monoclinic ordered Ta0.5Nb0.5P in No. 8 by GGA-PBE → lowest q = 0 optical phonon frequency ν_opt (minus sign if imaginary) 131.0 cm⁻¹
NiAs-type SnCu in P63/mmc, neutral O interstitial, 32-atom cell by DFT-LDA → density of states within about 0.4 eV of the Fermi energy 0.312 states/eV per atom